Computed values

## tetragonal LuOTe (No. 139)
GGA-PBE results
magnetic moment per atom: 0.00 μB per atom